First-principles data

Fe$_{2}$AuAl (space group No. 99) was studied in r²SCAN, where its R(450 nm) equals 51 %, its R(550 nm) equals 54 %, its R(633 nm) equals 53 % and its R(650 nm) equals 52 %.
Within r²SCAN, Mg$_{3}$Rh$_{2}$Pt (space group No. 65) is found to have a R(450 nm) of 56 %, a R(550 nm) of 61 %, a R(633 nm) of 63 % and a R(650 nm) of 63 %.